Simulation summary

Compound; Space group; System; Functional; Remark; Result
pristine Ru(0001); -; MoCl5 adsorbed, cell footprint 1.01 nm²; r2SCAN+rVV10; -; "change in the cell's dipole moment on adsorption (positive if its positive end points outward) -0.33 e Å; adsorption-induced work function change 0.55 eV; zero-point energy (ZPE) contribution to the adsorption energy 0.02 eV; harmonic adsorption entropy at 250 °C and 1 bar -201 J/(mol K)"
amorphous mixed oxide of indium, gallium and zinc in the atomic proportions 2:1:1; -; "Ga atom (bonded to 4 O; 3.31 Å from the defect) at an O vacancy (charge +2; the missing O was bonded to 2 Ga and 1 Zn; nearest metals Zn at 2.0 Å, Ga at 2.2 Å, Ga at 2.3 Å, Ga at 2.5 Å and Ga at 3.3 Å)"; HSE06 on r2SCAN geometries; "such values missed their lab check; a learned potential made the glass"; ⁷¹Ga C_Q 12.0 MHz
amorphous Ga-Zn oxide (Ga:Zn = 1:2); -; O atom (of those within 4 Å) whose 1s level changes most at an O vacancy (charge +2); r2SCAN ΔSCF; "not checked against measurements; a learned potential made the glass; without the cell's charged background, about 0.2 eV higher per unit of positive charge; most sites include a lasting rearrangement of the glass"; "O 1s core-level shift (CLS) averaged over 7 sites and referenced to the mean O binding energy in the defect-free film 0.52 eV; XPS binding-energy shift of O 1s from the oxygen average in the defect-free film (lowest value among 7 sites) -0.04 eV; O 1s chemical shift with respect to the average O 1s binding energy in the defect-free film, highest of 7 sites 1.25 eV"
surface reaction AlH(N(CH3)3)(ads) → AlH(ads) + N(CH3)3(ads) on Pt(111); -; -; harmonic transition-state theory on optB88-vdW//rev-vdW-DF2; "the same calculation in rev-vdW-DF2 missed its lab check on barriers; a pose with a barely broken bond is lower"; "log10 k_fwd (s⁻¹) at 200 °C 6.1; log10 k_fwd (s⁻¹) at 300 °C 7.4; log10 k_fwd (s⁻¹) at 400 °C 8.2"
single oxygen atom adsorbed on the clean β-Mo2N(001) surface; -; surface concentration 0.69E14 cm-2; vdW-DF2; the surface is metastable, as it has a lower form; shortest interfacial O-Mo bond, adsorbate O to substrate Mo 2.03 Å
H-passivated Ge(111); -; "reaction PH3(g) + H* → PH2* + H2(g) (exchange with a surface group; the two bonds swap partners) at a surface Ge atom, cell cross-section 1.25 nm² parallel to the surface"; HSE06-D3(BJ)//r2SCAN+rVV10 with a ωB97M-V cluster correction; not checked against measurements; "E_ads before reaction (negative = bound) -0.19 eV; reaction energy from separated reactants to separated products -0.33 eV; energy of the adsorbed products relative to the separated reactants, before desorption -0.38 eV; desorption energy of the volatile product 0.05 eV"
H2O2 on the OH/H-terminated Si0.5Ge0.5(100) surface (OH on each dimer's Si, H on its Ge, on alternate sides of the row); -; coverage 0.82 per nm², reacted: split into O (on Si), OH (on Si) and OH2 (with OH from the surface, unbound), 1 O-O and 1 O-H bonds opened; RPBE-D3//r2SCAN+rVV10; "not checked against measurements; one random arrangement of the alloy; other products may be lower"; reactive adsorption energy from the gas (negative if exothermic) -5.07 eV
Cu (copper); Fm-3m; B interstitial, B2H6/H2 atmosphere at 1 bar per gas, in the absence of compound formation; RPBE on rescaled r2SCAN geometries; the same calculation in r2SCAN missed its lab check on heats of solution; "log10 of the boron solubility (atoms per host atom) at 100 °C -16.2; log10 of the boron solubility (atoms per host atom) at 400 °C -6.7; log10 of the boron solubility (atoms per host atom) at 800 °C -2.2"
amorphous Si3N4 with 4.3 NH2 and 4.3 NH per nm²; -; "reaction N-H* + HfCp(NMe2)3 → N-Hf(C5H5)(NMe2)2* + HNMe2 (HfCp(NMe2)3 = (cyclopentadienyl)tris(dimethylamido)hafnium) at a full inhibitor layer of benzenethiol (bound by PhSH + NH2* → C6H5S* + NH3; 3.4 per nm²), less one molecule per cell,, 1.16 nm² cell"; r2SCAN+rVV10; "one patch of a glass that a learned potential made; the slab has a lower form"; "shorter reacting H-N distance at the transition state 1.10 Å; larger reactive H-N separation at the transition state 1.61 Å; shorter reacting Hf-N distance at the transition state 2.20 Å; larger reactive Hf-N separation at the transition state 2.86 Å"
NiSi(010) (clean surface, Pnma indexing, b = shortest axis); -; C atom (bonded to 3 H and C) of intact adsorbed HNEtMe, areal coverage of 0.89 per square nanometer; PBEsol ΔSCF on r2SCAN+rVV10 geometries; "not checked against measurements; the thin slab distorts; the surface is metastable, as it has a lower form; the hole is probably overscreened in this small cell"; core-level C 1s binding-energy shift (relative to C bonded to 3 H and C in gaseous HNEtMe, after adding the adsorbate-free surface's work function) -0.09 eV
silicon-I; -; Y interstitial, charge +2, spin 1/2, about C3v symmetry, nucleus: Si with 4 Si at 2.35 Å, 5.99 Å from the atom with the most spin, mean of 3 alike; DD-PBE0 on HSE06 geometries; -; atomic spin population (Voronoi partitioning) 0.007 electrons
gaseous C2HF3; -; name: trifluoroethylene; ωB97M-V//ωB97X-D3(BJ); -; "vertical ionisation energy (VIE) 10.34 eV; IE_ad 9.82 eV"
isolated neutral O–Ar diatomic system; -; argon projectile, oxygen target at rest, energies in the laboratory system, classical scattering by the repulsive branch of the lowest state identified; scalar-relativistic r2SCAN; not checked against measurements; "Sn at 350 eV 292 eV Å²; Sn at 1049 eV 520 eV Å²; Sn at 3497 eV 755 eV Å²; Sn at 10491 eV 895 eV Å²"
rutile titanium dioxide; -; Gd-on-Ti substitution; HSE06 hybrid DFT; -; "nearest-neighbor Gd-O distance (charge state +1) 2.15 Å; gadolinium displacement from the lattice site in the +1 charge state 0.56 Å; nearest-neighbor Gd-O distance (charge state -1) 2.15 Å; gadolinium displacement from the lattice site in the -1 charge state 0.28 Å"
gaseous NiCl2(OMe2); -; name: dichloro(dimethyl ether)nickel; ωB97M-V without VV10//ωB97X-D3(BJ); -; permanent dipole moment (PDM) 5.42 D
HfZrO4 (HZO); Pc; Cu-on-Hf substitution, M_tot = 4 μ_B at q = +1, M_tot = 3 μ_B at q = 0; DD-r2SCAN; "one charge is never the lowest (negative U); the same atoms are lower as another defect; the spin is unsure; such values missed their lab check"; "Franck–Condon relaxation energy in charge state +1 after a vertical transition from charge state 0 1.02 eV; dimensionless Huang–Rhys coupling constant S for the defect relaxing in charge state +1 from its charge 0 geometry 30; energy of the effective phonon mode at charge +1, 1D configuration coordinate for the +1/0 transition 28 meV; Franck–Condon relaxation energy in charge state 0 after a vertical transition from charge state +1 1.02 eV; dimensionless Huang–Rhys coupling constant S for the defect relaxing in charge state 0 from its charge +1 geometry 29; energy of the effective phonon mode at charge 0, 1D configuration coordinate for the +1/0 transition 29 meV"
gaseous HfCpF2; -; name: (cyclopentadienyl)difluorohafnium; binary-encounter-Bethe (BEB) theory on Hartree-Fock orbitals with an ωB97M-V threshold; "not checked against measurements; Hartree-Fock's electronic state may differ from DFT's"; "total ionisation cross section σ_ion for 50 eV electrons 14.3 Å²; total ionisation cross section σ_ion for 70 eV electrons 15.6 Å²; total ionisation cross section σ_ion for 100 eV electrons 15.6 Å²; total ionisation cross section σ_ion for 200 eV electrons 12.9 Å²; total ionisation cross section σ_ion for 500 eV electrons 7.85 Å²; total ionisation cross section σ_ion for 1000 eV electrons 4.84 Å²"
sublimation of crystalline InBr3 as intact molecules; -; 2-formula-unit primitive cell of the layered C2/m crystal; r2SCAN-D4//rev-vdW-DF2; "the same calculation in rev-vdW-DF2 missed its lab check on differences between like compounds; the volume may be wrong, to judge by measurements"; "electronic sublimation energy (no vibrational corrections) 141.2 kJ mol⁻¹; solid-to-gas enthalpy change at 298 K 136.4 kJ mol⁻¹; ΔE_disp (D4 part of the static sublimation energy) 33.2 kJ mol⁻¹"
InGaZnO4 (amorphous, low density, 5.53 g/cm³); -; "O atom (neighbours Ga at 1.80 Å (which has 4 O), In at 2.09 Å (5 O), In at 2.23 Å (6 O); 2.73 Å from the defect) at an O vacancy holding two H (charge 0; as two H on metals; the missing O was bonded to 2 In and 1 Zn; nearest metals In at 2.0 Å, Zn at 2.1 Å, In at 2.1 Å, Zn at 3.6 Å and Zn at 3.6 Å)"; r2SCAN meta-GGA; "not checked against measurements; a learned potential made the glass; with the core hole its sign may differ"; "O 1s binding energy shift without final-state effects, relative to the O average in the defect-free film -0.19 eV; defect-induced initial-state shift in the O 1s binding energy of the same atom -0.42 eV"
reaction Ru(EtCp)* + H* → Ru* + EtCpH* on Al-terminated RuAl(100); -; EtCpH: 1-ethylcyclopentadiene; r2SCAN+rVV10//rev-vdW-DF2; this method puts whole depositions too far uphill; energy of reaction with all species adsorbed separately 1.83 eV
amorphous Al2O3 with 7.2×10¹⁴ OH/cm²; -; "reaction O-H* + Mo(PhEt)2 → O-Mo(PhEt)(PhEt·H)* (Mo(PhEt)2 = bis(ethylbenzene)molybdenum) at a full inhibitor layer of butylphosphonic acid (bound by BuPO3H2 + OH* → PC4H10O3* + H2O; 5.4 per nm²), cell footprint 1.11 nm²"; rev-vdW-DF2//r2SCAN+rVV10; "not checked against measurements; a surface atom is drawn up, over an unknown barrier; crowded by its periodic images; from a constrained structure, not a true saddle; one patch of a glass that a learned potential made; the reference layer relaxed to a lower form; the slab has a lower form"; transition-state energy relative to the adsorbed state 16.59 eV
*AlClF2 → *AlF2 + *Cl on the Al/Ni-terminated NiAl(110) facet; -; -; RPBE//rev-vdW-DF2; the saddle has no imaginary mode on a rigid slab; "activation barrier relative to the adsorbed reactant 0.67 eV; transition-state energy referenced to the vapour-phase reactant -0.48 eV"
amorphous mixed oxide of indium, gallium and zinc in the atomic proportions 2:1:2; -; O atom (bonded to 1 Ga and 3 Zn at 1.90 to 2.13 Å), undefected host, quenched structure no. 3; HSE06 on r2SCAN geometries; "such values missed their lab check; a learned potential made the glass"; nuclear quadrupole coupling constant C_Q of ¹⁷O 1.95 MHz
ZnS (zinc sulfide); F-43m; shear displacement of 1/2[1-10] across the (111) slip plane, shuffle-set slip, in-plane biaxial strain of +2% (positive = tensile); PBEsol on r2SCAN geometries; not checked against measurements; unstable stacking energy, atoms relaxed laterally as well as along the fault normal 848 mJ/m²
elementary step SiCl3* + * → SiCl2* + Cl* on Rh(211); -; -; harmonic transition-state theory on optB88-vdW//rev-vdW-DF2; "the same calculation in rev-vdW-DF2 missed its lab check on barriers; no saddle was found on the path"; "log10 k_fwd (s⁻¹) at 200 °C 12.2; log10 k_fwd (s⁻¹) at 300 °C 12.5; log10 k_fwd (s⁻¹) at 400 °C 12.6; log₁₀(k_−1/s⁻¹), reverse step, per site with θ = 1 for each reacting adsorbate, T = 300 °C 3.2"
monoclinic HfO2; P21/c; C on O's site, on the O site with 3 Hf neighbours at a mean 2.08 Å, net spin 0 μB at charge +4 and 1 μB at charge +3, in a metastable form at charge +3; HISS; "it has rearranged away from the named sites; such values missed their lab check"; "Franck–Condon relaxation energy in charge state +4 after a vertical transition from charge state +3 1.62 eV; dimensionless Huang–Rhys coupling constant S for the defect relaxing in charge state +4 from its charge +3 geometry 37; energy of the effective phonon mode at charge +4, 1D configuration coordinate for the +4/+3 transition 40 meV; Franck–Condon relaxation energy in charge state +3 after a vertical transition from charge state +4 1.34 eV; dimensionless Huang–Rhys coupling constant S for the defect relaxing in charge state +3 from its charge +4 geometry 31; energy of the effective phonon mode at charge +3, 1D configuration coordinate for the +4/+3 transition 39 meV"
rutile-structured TiO2 with Ti-site co-substitution of 1 Al and 1 Ta per 8-f.u. supercell; -; film orientation: (001), biaxial strain: 0%, space group: Cm, configuration: lowest in energy found, axes: ideal rutile with a ≤ b, conditions: single domain, 0 K, fixed strain; DFT-LDA; "the same calculation in r2SCAN+rVV10 missed its lab check; the cell is polar, so this may be a frozen ferroelectric's response; undoped rutile TiO2 comes out much too soft"; "lowest eigenvalue of ε(0) 81.4; intermediate principal component of the diagonalized static dielectric tensor 92.0; static relative permittivity εr (maximum principal value) 142"
rutile TiO2 with 2 Y for Ti and 1 O vacancy in 8 formula units; -; lowest arrangement found, (001) film at -2% biaxial strain, space group Imm2; r2SCAN+rVV10; not checked against measurements; "effective co-ordination number of yttrium 6; largest yttrium shift from the ideal position 0.12 Å; largest oxygen shift from the ideal position 0.27 Å"
the gas-phase dissociation GeMeF → GeF + CH3; -; -; B2GP-PLYP-D3(BJ)//ωB97X-D3(BJ); not checked against measurements; dissociation energy at 0 K 2.74 eV
4H-silicon carbide; -; C–Mg complex (C_i–Mg_Si), 4H polytype, charge 0, C1 symmetry, local vibrational mode: the 2nd highest of 2, an asymmetric Si-C-Si stretch, in a phonon gap; PBEsol at r2SCAN's lattice; "its lab check passed, but had no case like this; the structure may be metastable in r2SCAN"; harmonic wavenumber 697 cm^-1
process (CF3)2CHOH(g) + e⁻ → (CF3)2COH(g) + H⁺(g) + 2e⁻; -; parent molecule: hexafluoroisopropanol; ωB97M-V//ωB97X-D3(BJ); -; thermochemical onset at 0 K 17.49 eV
the reaction TiI* → Ti* + I* on Si-terminated C49-TiSi2(021) (axes a < c < b); -; -; optB88-vdW//rev-vdW-DF2; this method puts whole depositions too far uphill; energy of reaction with all species adsorbed separately 0.58 eV